DFT results

At the SevenNet-l3i5 (machine-learned potential) level, Pb2HfTiO6 in P4mm, No. 99 shows a formation energy of -2.4 eV/atom.
According to SevenNet-l3i5 (machine-learned potential), KLaTi2O6 in Fm-3m, No. 225 has a formation energy of -3.0 eV/atom.
According to r²SCAN, PtTe in R-3m, No. 166 (remark: doubtful: it includes the strain energy of another functional's geometry) has a formation energy of -0.4 eV/atom.
At the GGA-PBEsol level, Pt2GeSi in Pmn21, No. 31 (remark: doubtful: it includes the strain energy of another functional's geometry) shows a formation energy of -0.6 eV/atom.
At the PBE+D3(BJ) level, TaZrTe2S2 in P2/m shows a formation energy of -1.0 eV/atom.
According to PBE+D3, K2PbO3 in Cmcm, No. 63 (remark: doubtful: it includes the strain energy of another functional's geometry) has a formation energy of -1.3 eV/atom.
Measurements on Rb2O (Fm-3m) find a formation enthalpy of -78.9 kcal/mol (marked doubtful in source). At the GGA-PBE level, Rb2O in R-3m, No. 166 shows a formation energy of -0.9 eV/atom.
According to vdW-DF, NbMo2S6 in Cm, No. 8 (remark: doubtful: it includes the strain energy of another functional's geometry) has a formation energy of -1.0 eV/atom.
At the MACE-MPA-0+D3(BJ) (machine-learned potential) level, BiSbSTe2 in C2/m, No. 12 shows a formation energy of -0.3 eV/atom.
According to GGA-PBEsol, Na4SSe in P4/mmm, No. 123 has a formation energy of -1.0 eV/atom.
According to GGA-PBEsol, Sr2HfTiO6 in P4/mbm, No. 127 has a formation energy of -3.4 eV/atom.
According to GGA-PBE, Ge3C in P3m1, No. 156 (remark: doubtful: it includes the strain energy of another functional's geometry) has a formation energy of 0.6 eV/atom.
At the r²SCAN level, Ag3In in P-3m1, No. 164 shows a formation energy of 0.0 eV/atom.
At the vdW-DF-C09 level, Sc2InAl2N5 in R-3m, No. 166 (remark: doubtful: it includes the strain energy of another functional's geometry) shows a formation energy of -1.5 eV/atom.
At the r²SCAN level, SnGe4SeTe4 in R3m, No. 160 shows a formation energy of -0.1 eV/atom.
According to PBE+D3(BJ), SiGe5N8 in Cc, No. 9 (remark: doubtful: it includes the strain energy of another functional's geometry) has a formation energy of -0.3 eV/atom.
At the GGA-PBE level, CoPtNi in P2/m, No. 10 shows a formation energy of -0.1 eV/atom.
According to vdW-DF, a 2D sheet of InGaS2 in R3m, No. 160 (1-layer) has a formation energy of -0.6 eV/atom.
According to GGA-PBEsol, CaCd2P2 in P-3m1, No. 164 has a formation energy of -0.6 eV/atom.
As measured, CuCl (zincblende, F-43m) has a formation enthalpy of -134.7 kJ/mol, or -0.698 eV/atom (298 K). At the PET-OMat-S (machine-learned potential) level, β-CuCl shows a formation energy of -0.5 eV/atom.
At the GGA-PBEsol level, NaLiO in Pnma, No. 62 shows a formation energy of -1.5 eV/atom.
According to PW91, KAlF4 in I-4m2, No. 119 (remark: doubtful: it includes the strain energy of another functional's geometry) has a formation energy of -3.3 eV/atom.
At the SevenNet-l3i5 (machine-learned potential) level, Sc2TaNbO8 in P2, No. 3 shows a formation energy of -3.1 eV/atom.
According to GGA-PBE, Cd2AsBr in P3m1, No. 156 (remark: doubtful: it includes the strain energy of another functional's geometry) has a formation energy of -0.4 eV/atom.
According to PBE+D3(BJ), SnPt2S3Se3 in Cm, No. 8 has a formation energy of -0.4 eV/atom.
At the PET-OMAD-S+D3(BJ) (machine-learned potential) level, W2MoSi6 in C222, No. 21 shows a formation energy of -0.6 eV/atom.
According to GGA-PBEsol, Ga2Al3As4Sb in R3m, No. 160 has a formation energy of -0.3 eV/atom.
According to PET-OMat-S (machine-learned potential), Hf3Ru3BiP2 in P-6 has a formation energy of -0.7 eV/atom.
At the WC level, MgZnO2 in P3m1, No. 156 (remark: doubtful: it includes the strain energy of another functional's geometry) shows a formation energy of -2.1 eV/atom.
At the GGA-PBE level, Sr4Ti2NbSnO12 in I4/mmm, No. 139 shows a formation energy of -2.8 eV/atom.
At the GGA-PBEsol level, Cd3ZnHgSeTe4 in C222, No. 21 (remark: doubtful: it includes the strain energy of another functional's geometry) shows a formation energy of -0.3 eV/atom.
According to PET-OMAD-S (machine-learned potential), InGaAlP3 in P3m1, No. 156 has a formation energy of -0.4 eV/atom.